Simulation summary

| Crystal | Space group | System | Method | Remark | ΔE vs. I4mm order [meV atom⁻¹] |
|---|---|---|---|---|---|
| VWMoPd | #99 | P4mm-ordered, unlike-pair fraction 43% | hybrid DFT (HSE06) | doubtful: it includes the strain energy of another functional's geometry | -41.88 |
| MgCo$_{2}$AsP | #8 | - | hybrid DFT (HSE06) | doubtful: it includes the strain energy of another functional's geometry | -8.621 |
| K4Ca4AsP3 | P-1 | - | hybrid DFT (HSE06) | - | -0.204 |
| HfTiV$_{2}$Ge$_{2}$ | #63 | - | optPBE-vdW | doubtful: it includes the strain energy of another functional's geometry | 2.217 |